| crystal | space group | system | functional | remark | result |
|---|---|---|---|---|---|
| IrH(CO)4 adsorbed on Ir(111) with a precoverage of 5.8 CO nm⁻² | - | lateral cell area: 1.03 nm² | rev-vdW-DF2 | this method missed its lab check on clean surfaces; the layer rearranges into a higher form than its reference, and a lower one may exist; an adsorbed state may be short-lived; it may split as it lands | ΔE_ads (negative for stable adsorption) -2.36 eV |
| monoclinic HfO2(001) film on an amorphous SiO2 substrate | - | Hf atom (bonded to 5 O at 1.94 to 2.35 Å; 1.9 Å from the defect's centre; 1.3 Å into the monoclinic HfO2 from the interface) at an O vacancy (charge -1; spin moment 1 μB; 2.5 Å into the monoclinic HfO2 from the interface) in a stack | HSE06 ΔSCF | atoms' shifts narrowly missed their lab check; one small model of the interface; the mean of any spin-split line; the frozen core made Hf's shifts 21% too large in test molecules | Hf 4f core-level shift (CLS) referenced to the same atom in the defect-free cell -1.92 eV |
| 4H-SiC | P63mc | Si on C's site next to interstitial O, on the quasi-cubic site of C, net spin 0 μB at charge +2 and 1 μB at charge +1, in a metastable form at charge +2 | HISS | one charge is never the lowest (negative U); other motions may carry the capture; the carrier moves to other atoms on the way, and a lower barrier may exist; such barriers missed their lab check, and real ones can be far lower | Marcus activation energy for electron capture by the defect in charge state +2 0.06 eV |
| silicon (100) surface in the 2×1 reconstruction with one hydrogen atom bonded to each dimer atom | - | Mo atom (in Cl4HMo; bonded to H and 4 Cl) of reacted MoOCl4 (split into Cl4Mo (on H) and O (on Si)), adsorption density 0.85 nm⁻² | r²SCAN on r²SCAN+rVV10 geometries | other products may be lower | ground-state QTAIM charge of Mo 1.78 e; ground-state spin moment on the molybdenum atom 1.59 μ_B |
| the aqueous oxidation of the Ge-Si bond of Ge(OH)3-SiH3 (a cluster model of SiGe) by H2O2 with NH3 | - | 3 further explicit waters, etchant at 1 mol/L, its parts already together, multistep oxidation | ωB97M-V/C-PCM//B3LYP-D4 | this method missed its lab check; no saddle was found, so a constrained structure stands in for it | ΔG of TS2 vs. separated reactants (Ge–Si cleavage, 25 °C) 23.6 kJ/mol |
| substitutional nitrogen (N_O) near the interface in an amorphous Al2O3-on-In3GaZn2O8 stack, both layers amorphous | - | layer: amorphous In3GaZn2O8, distance from interface 1: 0.1 Å, bonded atoms: 1 Al + 1 Ga + 1 In | HSE06 | one site in one model; its depth differs with its charge | net spin moment of the cell at charge +2 1 μ_B; shortest bond length of the N atom, to O, charge state +2 1.312 Å; IAO charge on the nitrogen atom (q = +2) -0.29 e; max. Hirshfeld spin per atom (N, q = +2) 0.57 μ_B |
| NiSi2 | Fm-3m | randomly placed Pt atoms on Ni sites, 12.1 per 100 lattice sites, or 36% of the Ni sites, atoms at rest, averaged over directions | LDA + Kubo-Greenwood on PBEsol geometries | - | residual electrical resistivity 34.6 μΩ·cm; ρ_res/c (c = defect concentration) 2.9 μΩ cm per % of sites |
| α-gallium oxide | - | nickel substitutional on gallium, q = -1, S = 2/2, n_def = 1×10²⁰ cm⁻³, without phonon–carrier scattering, orientational average | r²SCAN + T-matrix and Boltzmann transport | this method missed its lab check on dopants that give free carriers; the defect's scattering is probably a little low; leaves out scattering by the defect's spin or reorientation | lattice thermal conductivity at room temperature with defect scattering from force-constant changes only 16.1 W/(m·K) |
| amorphous Ga-Zn mixed oxide with a molar Ga-to-Zn ratio of 5:1 | - | O atom (bonded to 3 Ga; 2.99 Å from the defect) at interstitial H (charge -1; as a hydroxyl; nearest metals Ga at 2.4 Å, Ga at 2.6 Å, Zn at 2.6 Å, Ga at 2.7 Å and Zn at 2.9 Å) | r2SCAN | not checked against measurements; a learned potential made the glass; metals trap two of the electrons; includes a lasting rearrangement of the glass; without the cell's charged background, about 0.2 eV higher per unit of positive charge; with the core hole its sign may differ | initial-state chemical shift of the O 1s binding energy from its mean in the defect-free film 0.65 eV; initial-state chemical shift of the O 1s XPS binding energy from the same atom's defect-free value -0.16 eV |
| the gas-phase insertion Ti(N(CH3)2)2Cl2 + SiCl2 → Ti(N(CH3)2)2(SiCl3)Cl | - | - | ωB97X-D3(BJ) | - | Δ‡S at 298 K and 1 bar (singlet PES, referenced to separated reactants) -187.5 J/(mol K); ZPVE term in the enthalpy barrier for the singlet channel with respect to infinitely separated reactants 3.0 kJ/mol |
| clean monoclinic HfO2(-111) surface | - | one impact of a neutral 50 eV Kr atom, 0° incidence, aim 0.1 Å from the highest Hf atom, line of flight 1.69 Å from O at 0 Å and 0.10 Å from Hf at −0.9 Å relative to the top, T_slab = 0 K, at F_max on the projectile | r²SCAN+rVV10 on r²SCAN geometries | not checked against measurements; one trajectory, not a mean | potential energy U, with U = 0 for the slab at rest and the projectile infinitely far away 35.48 eV |
| amorphous Ga-Zn mixed oxide with a molar Ga-to-Zn ratio of 1:5 | - | Ga atom (bonded to 4 O; 3.85 Å from the defect) at interstitial H (charge -1; as H on metal; nearest metals Zn at 1.6 Å, Ga at 1.7 Å, Ga at 3.1 Å, Zn at 3.2 Å and Zn at 3.4 Å) | r2SCAN | not checked against measurements; a learned potential made the glass; usually not the lowest form at this charge; without the cell's charged background, about 0.2 eV higher per unit of positive charge; with the core hole its sign may differ | initial-state chemical shift of the Ga 1s binding energy from its mean in the defect-free film -0.06 eV; initial-state chemical shift of the Ga 1s XPS binding energy from the same atom's defect-free value -0.06 eV |
| deposition of MoSi2(s) from Mo(C6H6)2(g) and 2 SiH3CH3(g), releasing 7 C2H2(g) and 5 H2(g) | - | - | CCSD(T) with measured sublimation enthalpies and rev-vdW-DF2's formation energy of the solid | - | reaction enthalpy ΔH at T = 298 K 12.45 eV |
| O vacancy decorated with 2 H atoms in the interfacial region of Si4O5N2 on Si(001) | - | 0.6 Å from interface 2 on the Si side | HSE06 | one site in one model; a metastable level; this method missed its lab check | ε(+2/+1) − E_VBM, Si 0.58 eV |
| adsorbate-free Co(0001) | - | Cl atom (in Cl4Ta; bonded to Ta, and to Co of the surface; one of 2 alike) of the adsorbed product of the step TaCl5 → TaCl4* + Cl*, adsorption density 1.19 nm⁻² | RPBE ΔSCF on r²SCAN+rVV10 geometries | its lab check passed, but had no case like this; the product may have lower forms | Cl 2p3/2 binding energy (referenced to the Fermi level, calibrated to one measured line) 198.77 eV |
| a shorted capacitor of polar (Pca21) ZrO2 (001) between W(110) electrodes | - | 8 cation planes thick, bcc W strained to fit the film, abrupt single-domain model, polarization counted from cubic fluorite | LDA on r²SCAN+rVV10 geometries | not checked against measurements | out-of-plane internal field E_int in the film (positive if parallel to the polarization) 1.8 MV/cm |
| Si(OEt)4 adsorbed on bare β-Si3N4(0001) | - | 0.67 intact molecules per nm² | HSE06-D3//r²SCAN+rVV10 | not checked against measurements; partly dissociated, with a bond stretched by over 18%; the surface is metastable, as it has a lower form | binding energy to the surface (negative if bound) -5.73 eV |
| (0001)-oriented AlN with three-quarters of a monolayer of fluorine atoms, referenced to the topmost aluminum layer | - | surface F atom (bonded to Al, and to Al of the adsorbate; 0.1 Å below the adsorbate-free surface's top heavy atom) beside intact adsorbed AlMe3, adsorption density 1.00 nm⁻² | HSE06 ΔSCF on r²SCAN+rVV10 geometries | its lab check passed, but had no case like this; the slab has an unscreened polarization field; the slab's own field lowers the top's lines by roughly 0.55 eV against the substrate's; a bond of the surface opens | F 1s core ionization energy (relative to the vacuum level of the surface with no adsorbate, calibrated using one experimental peak) 693.26 eV |
| Al(CH3)2Cl adsorbed on an aluminum-terminated Al3Ta(110) slab precovered with 5.7 iodine atoms per nm² | - | lateral cell area: 1.4 nm² | rev-vdW-DF2 | this method missed its lab check on clean surfaces | ΔE_ads (negative for stable adsorption) -1.01 eV |
| Lu-doped layered hexagonal GaN (33.3% of cation sites, layers held flat) | - | εxx = εyy = -2% referred to the wurtzite phase's (0001) plane, one SQS realization, Ga32Lu16N48 | LDA | not checked against measurements | ΔE vs. wurtzite film 446.3 meV per formula unit |
| F-terminated m-HfO2(-111) (18.3 F nm⁻²) | - | reaction HfBr2* + 2 F* → Hf vacancy + HfF2Br2(g) at a top Hf atom (originally bonded to 6 F; already out on the surface, 6.3 Å from its lattice site), restructured surface, 1.31 nm² supercell | r²SCAN+rVV10 | not checked against measurements; the surface has many rebuilt forms, and lower ones may exist; the surface is metastable, as it has a lower form | desorption energy of the etching product 2.69 eV |
| gas-phase ion-pair formation e⁻ + AlMe(acac) → Al(acac)⁺ + CH3⁻ + e⁻ | - | acac: acetylacetonato | CCSD(T)//ωB97X-D3(BJ) | not checked against measurements | minimum energy thermochemically required for the reaction at 0 K 8.66 eV |
| amorphous In-Zn mixed oxide with a molar In-to-Zn ratio of 1:5 | - | O atom (of those within 4 Å) whose 1s level changes most at an O vacancy holding one H (charge +1) | HSE06 ΔSCF on r²SCAN geometries | not checked against measurements; a learned potential made the glass; without the cell's charged background, about 0.2 eV higher per unit of positive charge; some sites include a lasting rearrangement of the glass | mean O 1s core-level binding-energy shift over 19 sites (relative to the O mean in the defect-free film) 0.10 eV; O 1s chemical shift with respect to the average O 1s binding energy in the defect-free film, lowest of 19 sites -0.88 eV; maximum ΔEB(O 1s) over 19 sites, referenced to the mean for O in the defect-free film 0.68 eV; relative O 1s binding energy (O mean in the defect-free film set to zero), mean across the 4 sites with 2 In + 2 Zn coordination 0.09 eV; relative O 1s binding energy (O mean in the defect-free film set to zero), mean across the 5 sites with 1 In + 3 Zn coordination 0.11 eV; O 1s core-level shift (CLS) averaged over the 5 sites with 4 Zn as bonded neighbours and referenced to the mean O binding energy in the defect-free film 0.32 eV |
| trigonal tellurium | - | nitrogen in an interstitial position, under the most favourable growth conditions for the dopant, Δμ_N = -1.03 eV relative to the elemental phase | r²SCAN+rVV10 with HSE06 band edges | an unsure finite-size correction; a lower state may be missing; the defect may not keep this charge in a larger cell; not checked against measurements | E_f(q = -3, EF = E_VBM) 5.88 eV |
| CH3 adsorbed on ethylbenzene-precovered Mo(321) (1.2 PhEt/nm²) | - | 1.67 nm² cell, PhEt: ethylbenzene | RPBE//rev-vdW-DF2 | the same calculation in rev-vdW-DF2 missed its lab check on clean surfaces; the clean surface's cell may differ in width | change in adsorption energy relative to the clean surface (positive = weaker binding) 0.04 eV |
| α-alumina | - | lanthanum substitutional on aluminum adjacent to a gallium substitutional on aluminum, lowest formation energy configuration for each q | HSE06 | not checked against measurements | relaxation volume of the defect with charge -2, electron chemical potential at the VBM 32.2 Å³; relaxation volume (charge state -2, electron reservoir at the CBM) 15.8 Å³; dΔE_f/dε for (001) in-plane biaxial strain (positive in tension), q = -2, εF = 0 at the VBM -1260 meV/%; strain derivative of the defect formation energy for uniaxial stress along [100] (tensile strain positive), charge state -2, EF at the VBM, minimum over defect orientations -495 meV/%; strain coefficient of the formation energy (tension positive) for uniaxial loading along [100] with free lateral relaxation, most positive over orientations, charge -2, Fermi level at EV -384 meV/% |
| hydroxyl-covered anatase TiO2(001) with a terminal OH density of 4.7 × 10¹⁴ cm⁻² | - | N atom (in C8H26N4Zr; bonded to H, 2 C and Zr; donating an H bond to O; one of 2 alike) of reacted Zr(NMe2)4 (turned into C8H26N4Zr (with H2 from the slab, on O)), adsorption density 0.78 nm⁻² | r²SCAN ΔSCF on r²SCAN+rVV10 geometries | not checked against measurements; the real surface's full reconstruction is left out; other products may be lower | ΔBE(N 1s) relative to N bound to 2 C and Zr in Zr(NMe2)4(g) 2.13 eV; initial-state N 1s binding-energy shift vs. N bound to 2 C and Zr in Zr(NMe2)4(g) 2.58 eV; final-state (screening) part of the N 1s shift relative to N bonded to 2 C and Zr in gaseous Zr(NMe2)4 -0.45 eV |
| zinc-blende indium phosphide | F-43m | phosphorus on the indium site adjacent to phosphorus on the indium site, charge -2, atom: P with 3 In at 2.52 to 2.53 Å, 2.2 Å from the defect | PBEsol ΔSCF on r²SCAN geometries | such values missed their lab check, which had only other elements; one k-point can split like atoms by about 0.3 eV | P 2p binding energy shift with respect to the pristine bulk -0.89 eV |
| gaseous V(vinyl)4⁻ | - | anion of: tetravinylvanadium | ωB97M-V//ωB97X-D3(BJ) | - | 2S+1 (ground state) 3 |
| initially bare W(110), after adsorbing 1.2 Br per nm² | - | removal of one surface atom as W(g), 0.85 nm² cell | rev-vdW-DF2//r²SCAN+rVV10 | not checked against measurements; an upper bound | removal energy at the easiest site found, with any ligands taken from the surface 10.12 eV |
| monoclinic IGZO (InGaZnO4) | P2/m | technetium substitutional on gallium, Ga and Zn ordered in rows, charge +1, spin 3/2, about Cs symmetry, nucleus: Ga with 5 O at 1.86 to 2.21 Å, 3.41 Å from the atom with the most spin, mean of 2 alike | PBEsol on HSE06 geometries | the isotropic part lacks core polarization | Fermi contact term for ⁶⁹Ga 67.8 MHz; axial hyperfine coupling constant b of ⁶⁹Ga (with A∥ = a + 2b) 1.82 MHz |
| ZnSe (F-43m) with Al on 6.25% of the Zn sites (1.4×10²¹ cm⁻³) | - | periodic array of neutral dopants, at the undoped r2SCAN lattice, site symmetry -43m | r2SCAN | not checked against measurements | average Al nearest-neighbor distance 2.419 Å; deviation of the aluminum position from the ideal site 0.00 Å; ⟨dNN⟩ of the replaced atom in the pure host 2.454 Å |